First-principles data

ordered InP0.75As0.25 (Cm) (ε_biax = +0.5% in the (010) plane) was studied in HSE06@PBE, where its computed smallest direct gap equals 0.942 eV.